{"compound": "strontium copper tungstate", "space_group": "I4/m", "method": "DFT (r2SCAN)", "rigidity modulus [GPa]": 60, "modulus of elasticity in tension [GPa]": 158}
{"compound": "La2MnP2F2", "space_group": "P-4m2", "method": "DFT (r2SCAN)", "maximum on-site magnetic moment [μ_B]": 3.88, "μ_0M_s [T]": 0.00, "lowest energy among non-FM spin configurations, referenced to FM [meV per magnetic atom]": -151}
{"compound": "AgCaTeF", "space_group": "P4/nmm", "method": "vdW-DF-cx", "formation enthalpy [eV/atom]": -1.92}
{"compound": "antiperovskite Co3SnC", "space_group": "Pm-3m", "method": "DFT (r2SCAN)", "ρ_calc [g/cc]": 9.13, "formation energy with respect to competing phases [meV/atom]": 148, "cohesion energy [eV/atom]": 4.86, "total DOS at the Fermi energy [per eV per atom]": 0.33}
{"compound": "LuOs2IrB2", "space_group": "Cmmm", "system": "spin-unpolarized", "method": "DFT (r2SCAN)", "rigidity modulus [GPa]": 137, "modulus of elasticity in tension [GPa]": 353}
{"compound": "(PBr3)(POCl3)", "space_group": "P-1", "method": "r²SCAN+D4", "ρ_calc [g/cc]": 2.71, "formation energy with respect to competing phases [meV/atom]": 11}
{"compound": "LiInSn2", "space_group": "P4_2/ncm", "method": "DFT (r2SCAN)", "total magnetic moment per atom [μB per atom]": 0.00}
{"compound": "Sr2PdO3", "space_group": "Immm", "method": "DFT (r2SCAN)", "ρ_calc [g/cc]": 6.05, "formation energy with respect to competing phases [meV/atom]": -44, "cohesion energy [eV/atom]": 4.98, "experiment": "density 6.06 g/cm³ (X-ray density, X-ray powder diffraction)"}
{"compound": "Na(O2)2", "space_group": "C2/m", "method": "DFT (r2SCAN)", "calculated E_g (direct) [eV]": 0.74}
{"compound": "EuPt2Cd2", "space_group": "I4/mmm", "method": "DFT (r2SCAN)", "bulk modulus B_0 [GPa]": 91}
{"compound": "ZrCu2P2", "space_group": "P-3m1", "method": "r²SCAN+rVV10", "cell volume per atom [Å³/atom]": 15.3}
{"compound": "NaCu3Te2", "space_group": "R-3m", "method": "r²SCAN+D3", "formation enthalpy [eV/atom]": -0.28}